First-principles data

the reaction Cu(iPr-amd)* → Cu* + iPr-amd* on Al-terminated θ-CuAl2(001) precovered with 15.9 Al per nm² (1.83 nm² cell, iPr-amd: N,N'-diisopropylacetamidinate) was studied in optB88-vdW//rev-vdW-DF2 (remark: the same calculation in rev-vdW-DF2 missed its lab check on clean surfaces' barriers; the barrier may be too high, as the path starts above the reactants' lowest state; the saddle has no imaginary mode on a rigid slab), where its transition-state energy relative to the adsorbed reactant equals 0.36 eV, its transition-state energy referenced to the vapor-phase reactant equals -4.34 eV and its change in transition-state energy from the clean surface, with both energies relative to the gas equals -0.48 eV.
Within r2SCAN + Boltzmann transport with a constant mean free path, cubic Laves phase Al2Lu (cell and coordinates from the r²SCAN meta-GGA) (remark: not checked against measurements) is found to have a relative resistivity change in a transverse magnetic field (orbital effect, averaged over three axes, B times mean free path of 100 T nm) of 1.4 %, a relative resistivity change in a transverse magnetic field (orbital effect, averaged over three axes, B times mean free path of 1000 T nm) of 42 %, an orbital Δρ∥/ρ0 averaged over three axes at Bℓ = 100 T·nm of 1.0 % and an orbital Δρ∥/ρ0 averaged over three axes at Bℓ = 1000 T·nm of 26 %.